Simulation summary

cubic CaGeO3 perovskite | r2SCAN meta-GGA | wavenumber of the lowest-lying optical phonon at the Brillouin zone centre (negative if imaginary): 134.5 cm-1
Na3LiTe2 (P-4m2, tetragonal) | MACE-MPA-0 (machine-learned potential) | wavenumber of the lowest-lying optical phonon at the Brillouin zone centre (negative if imaginary): 62.35 cm-1
MnWO4 (P-1), on the lattice of CuWO4 | MACE-MPA-0 (machine-learned potential) | wavenumber of the lowest-lying optical phonon at the Brillouin zone centre (negative if imaginary): 93.23 cm-1
InSnSb2 (R-3m, rhombohedral) | HSE06 hybrid DFT | wavenumber of the lowest-lying optical phonon at the Brillouin zone centre (negative if imaginary): 79.32 cm-1
CaCuAl (P-6m2, hexagonal) | DFT (PBEsol) | wavenumber of the lowest-lying optical phonon at the Brillouin zone centre (negative if imaginary): 141.5 cm-1
WRuSi2 (P-6m2, hexagonal) | PET-OMAD-S (machine-learned potential) | wavenumber of the lowest-lying optical phonon at the Brillouin zone centre (negative if imaginary): 167.3 cm-1
Cs2KLaCl6 (Fm-3m, cubic) | r2SCAN meta-GGA | wavenumber of the lowest-lying optical phonon at the Brillouin zone centre (negative if imaginary): -49.18 cm-1 | ε∞ (isotropic average): 2.437 | direction-averaged n(0): 1.561 | refractive index difference ne − no: 0.000
Co3TlAl2 (P4/mmm), on the lattice of Co3GeAl2 | PET-OMat-S (machine-learned potential) | wavenumber of the lowest-lying optical phonon at the Brillouin zone centre (negative if imaginary): 120.1 cm-1
KIn2 (Imma) | DFT (PBEsol) | wavenumber of the lowest-lying optical phonon at the Brillouin zone centre (negative if imaginary): 54.82 cm-1
HfTiSi2O8 (C222, orthorhombic) | DFT (PBEsol) | wavenumber of the lowest-lying optical phonon at the Brillouin zone centre (negative if imaginary): 121.1 cm-1
cubic Na3SbSe4 (I-43m) | DFT (PBEsol) | wavenumber of the lowest-lying optical phonon at the Brillouin zone centre (negative if imaginary): 59.80 cm-1
AgPbBi (C2/m) | HSE06 hybrid DFT (remark: doubtful: the cells may differ in a second way, such as a distortion that only some of them made, so their differences needn't come from the stated change) | wavenumber of the lowest-lying optical phonon at the Brillouin zone centre (negative if imaginary): 27.88 cm-1
Sr2Ni2Ru2Si3Ge (C2) | PET-OMat-S (machine-learned potential) | wavenumber of the lowest-lying optical phonon at the Brillouin zone centre (negative if imaginary): 104.8 cm-1
HgCd3SeTe3 (P3m1) | DFT (PBEsol) | wavenumber of the lowest-lying optical phonon at the Brillouin zone centre (negative if imaginary): 19.96 cm-1 | isotropic average of the lattice thermal conductivity tensor at 300 K: 1.885 W/m·K | lattice thermal conductivity perpendicular to the c axis at 300 K: 2.012 W/m·K | c-axis lattice thermal conductivity at 300 K: 1.633 W/m·K | average κL at 300 K (isotopically pure): 1.898 W/m·K
V6MoW3 (Amm2) | DFT (PBEsol) | wavenumber of the lowest-lying optical phonon at the Brillouin zone centre (negative if imaginary): 91.81 cm-1
Be3MgSeTe3 (R3m, rhombohedral), under uniaxial strain of -2.4% in the [0001] direction | HSE06 hybrid DFT | wavenumber of the lowest-lying optical phonon at the Brillouin zone centre (negative if imaginary): 37.15 cm-1